Computed values

| crystal | symmetry | system | functional | remark | result |
|---|---|---|---|---|---|
| BaRhCu2 (11-20) | R-3m, No. 166 | 4.3 Å film | r2SCAN+SOC | - | electronic density of states near the Fermi level (within about 0.2 eV) 0.596 states/eV per atom |
| rock-salt scandium monoselenide (1 1 0) | - | 15.3 Å film | r2SCAN+D3(BJ) | - | electronic density of states near the Fermi level (within about 0.2 eV) 0.658 states/eV per atom |
| WPt3 | Pmmn | - | HSE06 | - | electronic density of states near the Fermi level (within about 0.2 eV) 0.476 states/eV per atom |
| Co2Ag | P-3m1 | (10-10) surface, 6.8 Å film | PBEsol+SOC | - | electronic density of states near the Fermi level (within about 0.2 eV) 0.989 states/eV per atom; largest single-site spin moment (m_max) 1.841 Bohr magnetons; highest atom-resolved orbital moment mL in absolute value 0.100 Bohr magnetons |
| MnGeS4 | C2/m | sheet, 2 layers | LDA | - | electronic density of states near the Fermi level (within about 0.2 eV) 0.332 states/eV per atom; spin polarization near the Fermi level 15.15 %; largest single-site spin moment (m_max) 2.607 Bohr magnetons |
| W2Mo5 (1 0 1) | I4/mmm, No. 139 | 9.3 Å film | r2SCAN | doubtful | electronic density of states near the Fermi level (within about 0.2 eV) 0.746 states/eV per atom |
| Au3Sn2Sb2 (1 1 0) | C2/m, No. 12 | 12.1 Å film | PBEsol | - | electronic density of states near the Fermi level (within about 0.2 eV) 0.456 states/eV per atom |
| HfZr2NbN4 | R-3m | (11-20) surface, 6.4 Å film | TM | - | electronic density of states near the Fermi level (within about 0.2 eV) 0.533 states/eV per atom |
| Ag3Te (10-11) | P63/mmc, No. 194 | 10.6 Å film | OFR2 | - | electronic density of states near the Fermi level (within about 0.2 eV) 0.178 states/eV per atom |
| Sr4Ca3 | I4/mmm | (110) surface, 9.7 Å film | PBEsol | - | electronic density of states near the Fermi level (within about 0.2 eV) 1.337 states/eV per atom |
| Hf4InC2Sb | P-6m2 | (11-20) surface, 5.0 Å film | HSE06 | - | electronic density of states near the Fermi level (within about 0.2 eV) 0.288 states/eV per atom |
| Fe3Pt2 | - | (001) film, about 9 Å thick ({100} on the underlying cubic axes), with Co for the outermost Fe | PBEsol | - | electronic density of states near the Fermi level (within about 0.2 eV) 1.325 states/eV per atom; spin polarization near the Fermi level -72.91 %; largest single-site spin moment (m_max) 2.838 Bohr magnetons |
| LaRh2P2 (1 0 0) | P4/nmm, No. 129 | 10.4 Å film | PBEsol | - | electronic density of states near the Fermi level (within about 0.2 eV) 0.482 states/eV per atom |
| HfPd2In | - | (110) film, about 10 Å thick, with Al for the outermost In | PBEsol | - | electronic density of states near the Fermi level (within about 0.2 eV) 0.554 states/eV per atom |
| ScTiIr | - | (001) film, about 8 Å thick (on the ordered crystal's own axes) | PBEsol | - | electronic density of states near the Fermi level (within about 0.2 eV) 1.161 states/eV per atom |
| NbRu2Fe (1 1 0) | P4/mmm, No. 123 | 6.6 Å film | LDA (VWN) | - | electronic density of states near the Fermi level (within about 0.2 eV) 1.094 states/eV per atom; spin polarization near the Fermi level -4.91 %; largest single-site spin moment (m_max) 2.808 Bohr magnetons |
| ZrTaC2 | Pmmn | - | mBEEF | - | electronic density of states near the Fermi level (within about 0.2 eV) 0.264 states/eV per atom |
| Rh3Pt (0001) | P63/mmc, No. 194 | 8.8 Å film | HSE06 | - | electronic density of states near the Fermi level (within about 0.2 eV) 1.377 states/eV per atom |
| Ta3MnRu2 (1 1 0) | P4/mmm, No. 123 | 8.6 Å film | r2SCAN-L | - | electronic density of states near the Fermi level (within about 0.2 eV) 0.769 states/eV per atom |
| Ta2Ru5As | Pbam | (100) surface, 5.4 Å film | PBEsol | - | electronic density of states near the Fermi level (within about 0.2 eV) 0.984 states/eV per atom |
| CsVSSe2 (0 1 0) | P-1, No. 2 | 13.1 Å film | PBEsol | - | electronic density of states near the Fermi level (within about 0.2 eV) 0.424 states/eV per atom; largest single-site spin moment (m_max) 0.000 Bohr magnetons; spin polarization near the Fermi level -20.10 % |
| TiV2WN2 | Imm2 | (010) surface, 6.3 Å film | PBEsol | - | electronic density of states near the Fermi level (within about 0.2 eV) 0.823 states/eV per atom |
| YHfP2 | R-3m, No. 166 | - | r2SCAN | - | electronic density of states near the Fermi level (within about 0.2 eV) 0.337 states/eV per atom; Fermi velocity averaged over the Fermi surface 7.128 10⁵ m/s |
| Mg2TiAu3 (1 1 0) | P4/mmm, No. 123 | 6.7 Å film | r2SCAN | - | electronic density of states near the Fermi level (within about 0.2 eV) 0.556 states/eV per atom; largest single-site spin moment (m_max) 1.099 Bohr magnetons |